According to SevenNet-0+D3(BJ) (machine-learned potential), Ti2N2O (#36) has a volume of 15 Å³ per atom.
According to GFN1-xTB (tight binding), Co3NiSi4 (#4) (+1.5% isotropic strain within the (100) plane) has a volume of 12 Å³ per atom.
At the GGA-PBEsol level, InAlSb2 (#8) shows a volume of 25 Å³ per atom.
According to SevenNet-0 (machine-learned potential), CePbSc2O6 (#155) has a volume of 14 Å³ per atom.